Ti adatom defect in free-standing monolayer WSe2 (2H phase); HSE06 (remark: the same atoms are lower as another defect; such values missed their lab check); transition level above valence band (+1/0): 1.37 eV; transition level below conduction band (+1/0): 0.71 eV; transition level relative to the vacuum level (+1/0): -4.11 eV; transition level above valence band (0/-1): 2.36 eV; transition level below conduction band (0/-1): -0.28 eV; transition level relative to the vacuum level (0/-1): -3.12 eV
ZrO2 (zirconium oxide) (Pca2_1, no. 29), Ag_i center; G0W0 from r²SCAN + r²SCAN relaxation energies (remark: a lower state may be missing; less sure for a partly filled d or f shell; the carriers may be the host's own; the host's gap may be too narrow; not converged with the cell's size; not checked against measurements); transition level above valence band (+3/+2): 0.74 eV; transition level above valence band (+2/+1): 1.20 eV; transition level above valence band (+1/-1): 4.34 eV
CaF2 (Fm-3m), interstitial O; G0W0 from r²SCAN + r²SCAN relaxation energies (remark: a lower state may be missing; the carriers may be the host's own; a charge may not be stable; the host's gap may be too narrow; not converged with the cell's size; not checked against measurements); transition level above valence band (+2/+1): 1.46 eV
2H-WS2 (P63/mmc), interstitial Cr; DD-RSH-CAM (remark: a lower state may be missing; a less sure level; less sure for a partly filled d or f shell; this method missed its lab check); transition level above valence band (+2/+1): 0.33 eV; transition level below conduction band (+2/+1): 1.29 eV
single sulfur vacancy in a freestanding 2H-MoS2 monolayer at a biaxial tensile strain of 2%; rev-vdW-DF2 (remark: such values missed their lab check); transition level above valence band (0/-1): 1.36 eV; transition level below conduction band (0/-1): -0.05 eV; transition level relative to the vacuum level (0/-1): -4.70 eV
ordered Ge0.25Si0.75 (P-4m2, no. 115), Pd_Ge center, ordered alloy; DD-RSH-CAM (remark: less sure for a partly filled d or f shell; a charge may not be stable; this method missed its lab check); transition level above valence band (0/-1): 0.84 eV; transition level below conduction band (0/-1): 0.05 eV
wurtzite GaN (P63mc), interstitial P; r²SCAN with HSE06 band edges (remark: a lower state may be missing; the host's gap may be too narrow); transition level above valence band (+1/0): 1.67 eV; transition level below conduction band (+1/0): 1.55 eV; transition level above valence band (0/-1): 2.89 eV; transition level below conduction band (0/-1): 0.32 eV
Fe_Hf in free-standing monolayer 1T-HfS2; r²SCAN+rVV10 + spin-orbit coupling (remark: such values missed their lab check); transition level above valence band (0/-1): 0.46 eV; transition level below conduction band (0/-1): 1.10 eV; transition level relative to the vacuum level (0/-1): -6.18 eV; transition level above valence band (-1/-2): 1.70 eV; transition level below conduction band (-1/-2): -0.14 eV; transition level relative to the vacuum level (-1/-2): -4.94 eV
wurtzite BeO (P63mc), Hf on Be's site; DD-RSH-CAM (remark: spin-orbit coupling matters here, and is left out; less sure for a partly filled d or f shell; the host's gap may be too wide); transition level above valence band (+2/+1): 7.04 eV; transition level below conduction band (+2/+1): 4.63 eV; transition level above valence band (+1/0): 8.24 eV; transition level below conduction band (+1/0): 3.43 eV; transition level above valence band (0/-1): 9.29 eV; transition level below conduction band (0/-1): 2.38 eV
β-trisilicon tetranitride (P6_3/m, no. 176), B_Si-V_N pair, minimum-energy configuration at every charge state; r2SCAN (remark: not checked against measurements); transition level above valence band (+2/0): 0.52 eV; pressure coefficient of the transition level's height above the valence band (+2/0): -25 meV/GPa; pressure coefficient of the transition level's depth below the conduction band (+2/0): 39 meV/GPa
h-BN (P63/mmc), Bi on B's site; r²SCAN+rVV10 with HSE06 band edges (remark: spin-orbit coupling matters here, and is left out; the host's gap may be too narrow); transition level above valence band (+1/0): 0.47 eV; transition level below conduction band (+1/0): 5.04 eV; transition level above valence band (0/-2): 4.75 eV; transition level below conduction band (0/-2): 0.76 eV
4H-carborundum, Ir_Si center, h configuration on the Si sublattice, M(q = 0) = 1 μ_B, M(q = -1) = 2 μ_B; DD-r²SCAN; transition level above valence band (0/-1): 2.46 eV; transition level below conduction band (0/-1): 1.05 eV
Ta substituting for Mo in free-standing monolayer 2H-MoTe2; HSE06 (remark: depends on the cell's size; such values missed their lab check); transition level above valence band (+1/0): -0.18 eV; transition level below conduction band (+1/0): 1.75 eV; transition level relative to the vacuum level (+1/0): -5.40 eV
diamond cubic Si (Fd-3m), Zn on Si's site, net spin 1 μB at charge -1 and 0 μB at charge -2; DD-r²SCAN (remark: this level is far from its measurements); transition level above valence band (-1/-2): 0.63 eV; transition level below conduction band (-1/-2): 0.52 eV [experiment: Si (Fd-3m): defect level above the valence band = 0.56 eV (for Zn, acceptor, second of two levels), defect level below the conduction band = 0.55 eV (for Zn, double acceptor, -/2-)]
In3AlAs4 (P-43m), Hf on In's site, an ordered alloy; DD-RSH-CAM + a hydrogenic model with r²SCAN's band mass (remark: spin-orbit coupling matters here, and is left out; less sure for a partly filled d or f shell; this method missed its lab check); transition level above valence band (+1/0): 1.15 eV; transition level below conduction band (+1/0): 0.00 eV
bixbyite indium sesquioxide, Ru_In center, minimum-energy configuration at every charge state; DD-r²SCAN (remark: a doubtful electronic state; not checked against measurements); transition level above valence band (+1/0): 2.96 eV; pressure coefficient of the transition level's height above the valence band (+1/0): 4 meV/GPa; pressure coefficient of the transition level's depth below the conduction band (+1/0): 32 meV/GPa
HfZrO4 (P-1), Si on O's site, an ordered alloy, on the 2i site with 1 Hf + 2 Zr + 1 O neighbours at a mean 2.20 Å; HSE06 (remark: the host's gap may be too narrow); transition level above valence band (+4/+2): 3.37 eV; transition level below conduction band (+4/+2): 2.08 eV; transition level above valence band (+2/0): 4.33 eV; transition level below conduction band (+2/0): 1.12 eV; transition level above valence band (0/-2): 4.68 eV; transition level below conduction band (0/-2): 0.76 eV
diamond (carbon), N_C-C_i pair, minimum-energy configuration at every charge state; HSE06; transition level above valence band (0/-1): 4.02 eV; pressure coefficient of the transition level's height above the valence band (0/-1): 1 meV/GPa; pressure coefficient of the transition level's depth below the conduction band (0/-1): 4 meV/GPa
ordered In0.125Al0.875N (Cm, no. 8), Ni_Al center, atomically ordered alloy, substitution at the 2a Wyckoff site, 4 neighbouring N atoms, average site–N distance 1.91 Å; DD-RSH-CAM (remark: less sure for a partly filled d or f shell; this method missed its lab check); transition level above valence band (+1/0): 0.42 eV; transition level below conduction band (+1/0): 4.81 eV; transition level above valence band (0/-1): 1.90 eV; transition level below conduction band (0/-1): 3.33 eV
monoclinic HfO2 (P21/c), Co on Hf's site, net spin 3 μB at charge +2 and 2 μB at charge +1, in a metastable form at charge +2; r2SCAN (remark: the same atoms are lower as another defect; the spin is unsure; one charge would lose its carrier to a band; the host itself traps this carrier about as well; this method missed its lab check); transition level above valence band (+2/+1): -0.18 eV; transition level below conduction band (+2/+1): 4.77 eV
O-substitutional N in freestanding ML BiOCl; HSE06 (remark: such values missed their lab check); transition level above valence band (+2/-1): 1.09 eV; transition level below conduction band (+2/-1): 2.68 eV; transition level relative to the vacuum level (+2/-1): -7.09 eV
wurtzite AlN (P63mc), Ir on Al's site, in its lowest form at each charge; DD-r²SCAN (remark: not checked against measurements); transition level above valence band (+1/0): 2.72 eV; pressure coefficient of the transition level's height above the valence band (+1/0): 8 meV/GPa; pressure coefficient of the transition level's depth below the conduction band (+1/0): 35 meV/GPa
Sn-vacancy defect in suspended monolayer SnSe with the puckered, black-phosphorus-like structure; dielectric-dependent range-separated hybrid r²SCAN (remark: depends on the cell's size; one charge is never the lowest in HSE06 (negative U); an unsure charge correction; a charge is only barely stable; such values missed their lab check); transition level above valence band (+2/+1): 0.15 eV; transition level below conduction band (+2/+1): 2.04 eV; transition level relative to the vacuum level (+2/+1): -4.93 eV
hawleyite (cadmium(II) sulfide), Sb_S center; HSE06 (remark: not checked against measurements); transition level above valence band (+3/+1): 0.46 eV; transition level below conduction band (+3/+1): 1.64 eV; transition level above valence band (+1/0): 0.82 eV; transition level below conduction band (+1/0): 1.29 eV; transition level above valence band (0/-1): 1.28 eV; transition level below conduction band (0/-1): 0.83 eV
corundum-type gallia, Mg_i center; r²SCAN with HSE06 band edges + a hydrogenic model with r²SCAN's band mass (remark: a lower state may be missing; the host's gap may be too narrow); transition level above valence band (+2/+1): 4.57 eV; transition level below conduction band (+2/+1): 0.07 eV; transition level above valence band (+1/0): 4.62 eV; transition level below conduction band (+1/0): 0.02 eV
α-aluminium oxide (R-3c, no. 167), Ir_i center, net magnetization 0 μB (q = -1), 1 μB (q = -2); HISS (remark: the same atoms are lower as another defect; this method missed its lab check); transition level above valence band (-1/-2): 7.80 eV; transition level below conduction band (-1/-2): 1.65 eV
V_Mo–Vac_Se defect complex in free-standing monolayer 2H-MoSe2; dielectric-dependent range-separated hybrid r²SCAN (remark: the defect holds the carrier little better than the perfect sheet does; such values missed their lab check); transition level above valence band (-1/-2): 2.47 eV; transition level below conduction band (-1/-2): -0.04 eV; transition level relative to the vacuum level (-1/-2): -3.51 eV
zeta-niobia, Mg_Nb center; HSE06 (remark: a charge may not be stable; the host's gap is unsure); transition level above valence band (-1/-2): 1.29 eV; transition level below conduction band (-1/-2): 2.88 eV; transition level above valence band (-2/-3): 1.44 eV; transition level below conduction band (-2/-3): 2.73 eV
ordered Sc0.125Al0.875N (Cm, no. 8), Ag_Sc center, ordered alloy; HSE06 (remark: less sure for a partly filled d or f shell; a charge may not be stable; the carriers may be the host's own; the host's gap may be too narrow); transition level above valence band (+4/+1): 0.11 eV; transition level below conduction band (+4/+1): 5.26 eV
α-AlF3 (R-3c), interstitial C; DD-RSH-CAM (remark: a lower state may be missing; the guest may have taken a host atom's site; the host's gap may be too wide; this method missed its lab check); transition level above valence band (+4/+2): 6.08 eV; transition level below conduction band (+4/+2): 9.44 eV
Sb on Ga's site in free-standing monolayer GaSe; dielectric-dependent range-separated hybrid r²SCAN (remark: such values missed their lab check); transition level above valence band (0/-1): 2.75 eV; transition level below conduction band (0/-1): 0.99 eV; transition level relative to the vacuum level (0/-1): -4.05 eV; transition level above valence band (-1/-2): 3.49 eV; transition level below conduction band (-1/-2): 0.25 eV; transition level relative to the vacuum level (-1/-2): -3.31 eV
Zn_Sn in free-standing monolayer 1T-SnSe2; r²SCAN+rVV10 + spin-orbit coupling (remark: depends on the cell's size; the same atoms are lower as another defect; such values missed their lab check); transition level above valence band (+1/0): 0.52 eV; transition level below conduction band (+1/0): 0.55 eV; transition level relative to the vacuum level (+1/0): -5.77 eV